Computed values

| Formula | Symmetry | Case | Theory | Remark | Electron affinity χ [eV] |
|---|---|---|---|---|---|
| ScBiTe₃ | - | neutral Sc vacancy (V_{Sc}) in a sheet, 35 atoms per supercell | hybrid DFT (HSE06) | doubtful | 5.66 |
| KCuTe | - | (11-20) film, around 11 Å in thickness, indices relative to the ordered structure's axes, outermost K exchanged for Rb | DFT-PBEsol | - | 2.42 |
| hexagonal MoSeTe | P6₃mc | sheet, 2 monolayers | rev-vdW-DF2 | doubtful | 3.67 |
| In2Al2NP3 | P3m1 | (11-20) surface, 3.8 Å film | DFT-PBEsol | - | 3.61 |
| (100) orthorhombic Cd₃S₂Te surface | Imm2 | 6.4 Å thick | HISS+SOC | - | 3.55 |
| SnAu₂F₈ | - | sheet | r2SCAN+rVV10 | - | 7.22 |
| (112̄0) hexagonal LiCaSn surface | P6̄m2 | 9.7 Å thick | DFT (r2SCAN) | - | 3.45 |
| Rb2TeAt6 | I4/m | (101) surface, 20.2 Å film | HSEsol | - | 4.22 |
| Ruddlesden-Popper Ba2SnO4 | I4/mmm | (100) surface, 8.3 Å film | MS1 | - | 1.55 |
| (001) monoclinic SrLa₂SnO₆ surface | P2₁/c | 9.0 Å thick | N12-SX | - | 2.28 |
| (001) orthorhombic CsGaBr₄ surface | Pnma | 10.0 Å thick | PBEsol+SOC | - | 3.60 |
| (100) tetragonal Sc₂InN₃ surface | P4/nmm | 6.4 Å thick | DFT (r2SCAN) | - | 3.46 |
| (100) orthorhombic CsAlH₂ surface | Cmcm | 14.8 Å thick | DFT (r2SCAN) | - | 1.79 |
| (100) monoclinic Ba₂ThAg₂Se₅ surface | C2/m | 19.0 Å thick | r2SCAN+D3(BJ) | - | 3.04 |
| (001) α-PbCl2-type MnF₂ surface | - | 3.4 Å thick | HSEsol | not the ground state | 2.83 |
| (100) tetragonal Zr₂PtSi₂ surface | P4/mbm | 6.3 Å thick | v2-sregTM | - | 3.72 |